formula; symmetry; functional; B_0 [GPa]
hexagonal gadolinium chloride; -; r2SCAN; 38
PbUCl6; #163; r²SCAN+U; 16
InAs3O9; #9; r2SCAN; 42
scandium formate; #167; r²SCAN+rVV10; 25
WNi; #11; r2SCAN; 283
MgVB14; #74; r2SCAN; 204
Hf3AlC2 MAX phase; -; r2SCAN; 165
Ag2Ir3O8; #12; r2SCAN; 84